First-principles data

compound & symmetry & theory & remark & formation energy per atom [eV atom⁻¹] \\
\hline
Pd₂Al & No. 62 & vdW-DF2 & - & -0.76 \\
empressite (AgTe) & - & vdW-DF2 & it relaxed far from the starting structure & -0.05 \\